Compound	Space group	Theory	Result
ScCaF$_{5}$	C2/c	DFT-r2SCAN	Sc 3d orbital occupancy per atom 1.0; centroid of the occupied Sc 3d PDOS (E$_{VBM}$ = 0) -2.12 eV; F 2p orbital occupancy per atom 5.7; centroid of the occupied F 2p PDOS (E$_{VBM}$ = 0) -1.33 eV
Ga$_{2}$IrZr$_{2}$	P4/mbm	DFT-r2SCAN	Zr 4d orbital occupancy per atom 3.0; zirconium 4d band centre (filled states only, Fermi level at zero) -2.17 eV; Ir 5d orbital occupancy per atom 8.0; iridium 5d band centre (filled states only, Fermi level at zero) -2.67 eV; Ga 4s orbital occupancy per atom 1.1; gallium 4s band centre (filled states only, Fermi level at zero) -7.17 eV
GdCrON	Pca21	DFT-r2SCAN	O 2p orbital occupancy per atom 4.9; centroid of the occupied O 2p PDOS (E$_{VBM}$ = 0) -4.91 eV; N 2p orbital occupancy per atom 4.2; centroid of the occupied N 2p PDOS (E$_{VBM}$ = 0) -3.51 eV
GaAuTe$_{2}$	P1	r2SCAN+rVV10	Au 5d orbital occupancy per atom 9.6; centroid of the occupied Au 5d PDOS (E$_{VBM}$ = 0) -4.25 eV; Ga 4s orbital occupancy per atom 1.2; centroid of the occupied Ga 4s PDOS (E$_{VBM}$ = 0) -6.94 eV; Ga 4p orbital occupancy per atom 1.9; Te 5s orbital occupancy per atom 1.8
AlK$_{2}$P$_{2}$S$_{7}$	C2/m	r2SCAN+rVV10	K 3p orbital occupancy per atom 6.0; centroid of the occupied K 3p PDOS (E$_{VBM}$ = 0) -13.02 eV; Al 3p orbital occupancy per atom 1.7; P 3p orbital occupancy per atom 2.9; S 3p orbital occupancy per atom 4.7; centroid of the occupied S 3p PDOS (E$_{VBM}$ = 0) -2.45 eV
CuPdAs	I4mm	DFT-r2SCAN	Pd 4d orbital occupancy per atom 9.3; palladium 4d band centre (filled states only, Fermi level at zero) -3.42 eV; Cu 3d orbital occupancy per atom 9.7; copper 3d band centre (filled states only, Fermi level at zero) -2.90 eV; As 4s orbital occupancy per atom 1.8; arsenic 4s band centre (filled states only, Fermi level at zero) -11.23 eV
La2ZrTiIr2	Ibam	DFT-r2SCAN	Ti 3d orbital occupancy per atom 2.8; titanium 3d band centre (filled states only, Fermi level at zero) -2.12 eV; Ir 5d orbital occupancy per atom 8.0; iridium 5d band centre (filled states only, Fermi level at zero) -2.99 eV
PuNiNa$_{2}$O$_{6}$	P2$_{1}$/c	r2SCAN+U	O 2p orbital occupancy per atom 4.7; centroid of the occupied O 2p PDOS (E$_{VBM}$ = 0) -2.55 eV
Nb$_{3}$ZnBa$_{4}$O$_{12}$	Im$\bar{3}$m	DFT-r2SCAN	O 2p orbital occupancy per atom 5.0; oxygen 2p band centre (filled states only, Fermi level at zero) -5.15 eV
CuCa$_{2}$Po$_{4}$O$_{10}$Cl$_{2}$	P$\bar{1}$	r2SCAN+U	O 2p orbital occupancy per atom 5.0; centroid of the occupied O 2p PDOS (E$_{VBM}$ = 0) -2.35 eV
Y$_{8}$GeSe$_{4}$S$_{3}$	R$\bar{3}$m	DFT-r2SCAN	Y 4d orbital occupancy per atom 2.1; Ge 4s orbital occupancy per atom 1.3; germanium 4s band centre (filled states only, Fermi level at zero) -8.92 eV; Ge 4p orbital occupancy per atom 3.2; germanium 4p band centre (filled states only, Fermi level at zero) -2.34 eV; Se 4p orbital occupancy per atom 4.7
AlGa$_{2}$La$_{3}$O$_{9}$	P$\bar{3}$m1	DFT-r2SCAN	La 5d orbital occupancy per atom 1.1; centroid of the occupied La 5d PDOS (E$_{VBM}$ = 0) -2.40 eV; La 4f orbital occupancy per atom 0.2; centroid of the occupied La 4f PDOS (E$_{VBM}$ = 0) -1.48 eV; Ga 4s orbital occupancy per atom 0.4; centroid of the occupied Ga 4s PDOS (E$_{VBM}$ = 0) -6.15 eV
GeS	P21/m	r2SCAN+rVV10	Ge 4s orbital occupancy per atom 1.7; centroid of the occupied Ge 4s PDOS (E$_{VBM}$ = 0) -7.74 eV; Ge 4p orbital occupancy per atom 2.1; S 3p orbital occupancy per atom 4.4; centroid of the occupied S 3p PDOS (E$_{VBM}$ = 0) -3.87 eV
GaZnAu$_{3}$Cu	P2$_{1}$/m	DFT-r2SCAN	Ga 4s orbital occupancy per atom 1.4; gallium 4s band centre (filled states only, Fermi level at zero) -6.74 eV; Ga 4p orbital occupancy per atom 2.6; gallium 4p band centre (filled states only, Fermi level at zero) -4.26 eV
HfHgSe$_{2}$	R$\bar{3}$m	r2SCAN+rVV10	Hg 5d orbital occupancy per atom 10; centroid of the occupied Hg 5d PDOS (E$_{VBM}$ = 0) -4.91 eV; Hf 5d orbital occupancy per atom 2.7; Se 4p orbital occupancy per atom 4.5; centroid of the occupied Se 4p PDOS (E$_{VBM}$ = 0) -2.84 eV
C$_{23}$H$_{13}$Cl$_{2}$NO	P$\bar{1}$	r2SCAN+rVV10	N 2p orbital occupancy per atom 3.5; centroid of the occupied N 2p PDOS (E$_{VBM}$ = 0) -4.70 eV; Cl 3p orbital occupancy per atom 5.1; centroid of the occupied Cl 3p PDOS (E$_{VBM}$ = 0) -3.98 eV
RuCu$_{2}$Sr$_{3}$O$_{9}$	P$\bar{3}$m1	r2SCAN+U	Cu 3d orbital occupancy per atom 8.9; copper 3d band centre (filled states only, Fermi level at zero) -5.01 eV; Ru 4d orbital occupancy per atom 5.4; ruthenium 4d band centre (filled states only, Fermi level at zero) -5.02 eV; O 2p orbital occupancy per atom 5.0; oxygen 2p band centre (filled states only, Fermi level at zero) -2.72 eV
Zr5Sb3N	P63/mcm	DFT-r2SCAN	N 2p orbital occupancy per atom 4.1; nitrogen 2p band centre (filled states only, Fermi level at zero) -4.77 eV
C7H4N3OTl	P-1	r2SCAN+rVV10	O 2p orbital occupancy per atom 4.5; centroid of the occupied O 2p PDOS (E$_{VBM}$ = 0) -3.68 eV; N 2p orbital occupancy per atom 3.3; centroid of the occupied N 2p PDOS (E$_{VBM}$ = 0) -4.37 eV; H 1s orbital occupancy per atom 0.7; centroid of the occupied H 1s PDOS (E$_{VBM}$ = 0) -6.60 eV
SnRh$_{5}$Sc$_{6}$	Immm	DFT-r2SCAN	Sc 3d orbital occupancy per atom 1.8; scandium 3d band centre (filled states only, Fermi level at zero) -2.55 eV; Rh 4d orbital occupancy per atom 8.4; rhodium 4d band centre (filled states only, Fermi level at zero) -2.81 eV; Sn 5s orbital occupancy per atom 1.4; tin 5s band centre (filled states only, Fermi level at zero) -8.28 eV
C$_{10}$H$_{9}$ClN$_{2}$O$_{4}$	P2$_{1}$	r2SCAN+rVV10	N 2p orbital occupancy per atom 2.9; centroid of the occupied N 2p PDOS (E$_{VBM}$ = 0) -6.12 eV; Cl 3p orbital occupancy per atom 5.1; centroid of the occupied Cl 3p PDOS (E$_{VBM}$ = 0) -2.35 eV
Sn$_{2}$ZnAs$_{3}$	Cc	r2SCAN+rVV10	Zn 3d orbital occupancy per atom 10; zinc 3d band centre (filled states only, Fermi level at zero) -7.96 eV; Sn 5s orbital occupancy per atom 1.4; tin 5s band centre (filled states only, Fermi level at zero) -8.41 eV; Sn 5p orbital occupancy per atom 2.2; As 4s orbital occupancy per atom 1.7
C$_{14}$H$_{14}$O$_{2}$S	Pc	r2SCAN+rVV10	C 2p orbital occupancy per atom 3.0; centroid of the occupied C 2p PDOS (E$_{VBM}$ = 0) -4.12 eV; H 1s orbital occupancy per atom 0.7; centroid of the occupied H 1s PDOS (E$_{VBM}$ = 0) -5.10 eV; O 2p orbital occupancy per atom 4.8; centroid of the occupied O 2p PDOS (E$_{VBM}$ = 0) -2.94 eV
C$_{14}$H$_{19}$NO$_{4}$	P$\bar{1}$	r2SCAN+rVV10	C 2p orbital occupancy per atom 2.8; centroid of the occupied C 2p PDOS (E$_{VBM}$ = 0) -5.18 eV; H 1s orbital occupancy per atom 0.7; centroid of the occupied H 1s PDOS (E$_{VBM}$ = 0) -5.43 eV; O 2p orbital occupancy per atom 4.3; centroid of the occupied O 2p PDOS (E$_{VBM}$ = 0) -4.09 eV
C$_{15}$H$_{18}$N$_{2}$O$_{2}$	P$\bar{1}$	r2SCAN+rVV10	C 2p orbital occupancy per atom 2.8; centroid of the occupied C 2p PDOS (E$_{VBM}$ = 0) -4.65 eV; H 1s orbital occupancy per atom 0.6; centroid of the occupied H 1s PDOS (E$_{VBM}$ = 0) -5.53 eV; O 2p orbital occupancy per atom 4.7; centroid of the occupied O 2p PDOS (E$_{VBM}$ = 0) -2.84 eV
Ga$_{4}$CuRh$_{5}$	P4/mmm	DFT-r2SCAN	Ga 4p orbital occupancy per atom 2.0; gallium 4p band centre (filled states only, Fermi level at zero) -4.60 eV
SnIr$_{4}$SrP$_{2}$	P4/mmm	DFT-r2SCAN	Ir 5d orbital occupancy per atom 8.1; iridium 5d band centre (filled states only, Fermi level at zero) -3.15 eV; Sn 5s orbital occupancy per atom 1.4; tin 5s band centre (filled states only, Fermi level at zero) -8.72 eV; Sn 5p orbital occupancy per atom 2.7; tin 5p band centre (filled states only, Fermi level at zero) -4.23 eV
LuSmS$_{3}$	Cmcm	DFT-r2SCAN	Sm 5d orbital occupancy per atom 1.8; Lu 5d orbital occupancy per atom 1.9; Lu 4f orbital occupancy per atom 14; centroid of the occupied Lu 4f PDOS (E$_{VBM}$ = 0) -4.15 eV; S 3p orbital occupancy per atom 4.7; centroid of the occupied S 3p PDOS (E$_{VBM}$ = 0) -2.40 eV
Rh$_{12}$MnCr$_{3}$	P4/mmm	DFT-r2SCAN	Cr 3d orbital occupancy per atom 4.9; chromium 3d band centre (filled states only, Fermi level at zero) -2.40 eV; Mn 3d orbital occupancy per atom 5.5; manganese 3d band centre (filled states only, Fermi level at zero) -3.19 eV; Rh 4d orbital occupancy per atom 8.2; rhodium 4d band centre (filled states only, Fermi level at zero) -3.01 eV
Sn$_{3}$Ga$_{2}$Sr$_{2}$	C2/m	DFT-r2SCAN	Ga 4s orbital occupancy per atom 1.2; gallium 4s band centre (filled states only, Fermi level at zero) -6.72 eV; Ga 4p orbital occupancy per atom 2.3; gallium 4p band centre (filled states only, Fermi level at zero) -3.51 eV; Sn 5s orbital occupancy per atom 1.5; tin 5s band centre (filled states only, Fermi level at zero) -7.10 eV
Rb$_{2}$TeI$_{4}$	I4/mmm	r2SCAN+rVV10	Rb 4p orbital occupancy per atom 6.0; centroid of the occupied Rb 4p PDOS (E$_{VBM}$ = 0) -10.56 eV; Te 5s orbital occupancy per atom 2.0; centroid of the occupied Te 5s PDOS (E$_{VBM}$ = 0) -10.55 eV; Te 5p orbital occupancy per atom 3.8; centroid of the occupied Te 5p PDOS (E$_{VBM}$ = 0) -2.35 eV
PuAc$_{2}$O$_{6}$	Pnnm	r2SCAN+U	Pu 5f orbital occupancy per atom 4.7; centroid of the occupied Pu 5f PDOS (E$_{VBM}$ = 0) -2.02 eV; O 2p orbital occupancy per atom 4.6; centroid of the occupied O 2p PDOS (E$_{VBM}$ = 0) -2.41 eV